Calculated properties

DFT-HSE06 run on lead zirconium oxide (PbZrO3) (space group Pbam), +3% biaxial strain in the (001) plane finished: maximum first-shell bond length around zirconium = 2.387 Å, strain along the (001) plane normal = -1.824 %